{"compound": "In3AlAs4", "space_group": "R3m", "system": "+2.4% uniaxial strain along [11-20], other dimensions held", "method": "DFT (r2SCAN)", "lowest ω_opt(Γ) (< 0 if imaginary) [cm⁻¹]": 38.68}
{"compound": "Pb6MgSe7", "space_group": "I4/mmm", "system": "on the lattice of Pb6CdSe7", "method": "DFT (r2SCAN)", "lowest ω_opt(Γ) (< 0 if imaginary) [cm⁻¹]": -107.7}
{"compound": "LaRuZnB2", "space_group": "I-4m2", "method": "hybrid DFT (HSE06)", "lowest ω_opt(Γ) (< 0 if imaginary) [cm⁻¹]": 93.71}
{"compound": "AlBAs2", "space_group": "R3m", "method": "DFT (PBEsol)", "lowest ω_opt(Γ) (< 0 if imaginary) [cm⁻¹]": 84.83, "direction-averaged lattice contribution to the thermal conductivity at 300 K [W m⁻¹ K⁻¹]": 56.09, "κL (⊥ c, 300 K) [W m⁻¹ K⁻¹]": 60.33, "c-axis component of the lattice thermal conductivity tensor at 300 K [W m⁻¹ K⁻¹]": 47.63, "mean phonon thermal conductivity κph at 300 K, excluding phonon-isotope scattering [W m⁻¹ K⁻¹]": 56.65}
{"compound": "Sr2IrPtIn4", "space_group": "Amm2", "system": "on the lattice of Sr2CoIrIn4", "method": "PET-OMat-S (machine-learned potential)", "lowest ω_opt(Γ) (< 0 if imaginary) [cm⁻¹]": 66.34}
{"compound": "Sn3Si7", "space_group": "I-4m2", "system": "-1.5% biaxial strain in the (001) plane", "method": "DFT (PBEsol)", "lowest ω_opt(Γ) (< 0 if imaginary) [cm⁻¹]": 24.54}
{"compound": "In2Se", "space_group": "P-3m1", "system": "-0.5% biaxial strain in the (11-20) plane", "method": "HSEsol", "lowest ω_opt(Γ) (< 0 if imaginary) [cm⁻¹]": 86.00}
{"compound": "Sr2GeO4", "space_group": "I4/mmm", "system": "+1.5% biaxial strain in the (001) plane", "method": "DFT (r2SCAN)", "lowest ω_opt(Γ) (< 0 if imaginary) [cm⁻¹]": 125.6, "direction-averaged lattice contribution to the thermal conductivity at 300 K [W m⁻¹ K⁻¹]": 8.082, "κL (⊥ c, 300 K) [W m⁻¹ K⁻¹]": 8.158, "c-axis component of the lattice thermal conductivity tensor at 300 K [W m⁻¹ K⁻¹]": 7.932, "mean phonon thermal conductivity κph at 300 K, excluding phonon-isotope scattering [W m⁻¹ K⁻¹]": 8.121}